Calculations on orthorhombic ScAsTe (#62) with r2SCAN+D4 yield a compression modulus of 76 GPa.
With r2SCAN+rVV10, Reuss's bound at 300 K, we obtain for monoclinic CuAlTeSe (#9) a bulk modulus in the Reuss approximation at T = 300 K from the r2SCAN meta-GGA of 63.5 GPa.
With the RPA on the bulk modulus (on r2SCAN's orbitals), we obtain for rhombohedral Ti₈O₁₃ (#148) a bulk modulus K calculated within the RPA of 180 GPa.
Calculations on orthorhombic Rb₃AuGe₄ (#59) with DFT-r2SCAN yield a crystallographic density D_x of 4.65 g/cc, an E_hull (compound itself excluded from the hull) of -54 meV per atom and an E_coh per atom of 2.96 eV per atom.